According to PBEsol, Mg4STe3 (Cm) (+2% biaxial strain in the (001) plane) has a static dielectric constant of 8.